* HNMe2 adsorbed on bare In0.5Ga0.5As(110), coverage 0.69 per nm², intact: r2SCAN+rVV10 (remark: the alloy is an ordered stand-in) shortest bond from adsorbate N to surface Ga 2.14 angstrom, largest-magnitude change in C-N bond length on adsorption (signed) 0.023 angstrom, largest-magnitude change in N-H bond length on adsorption (signed) 0.012 angstrom, largest-magnitude change in C-H bond length on adsorption (signed) -0.010 angstrom
* NH3 on unpassivated GaP(110), coverage 0.80 per nm², intact: r2SCAN+rVV10 shortest bond from adsorbate N to surface Ga 2.08 angstrom, largest-magnitude change in N-H bond length on adsorption (signed) 0.011 angstrom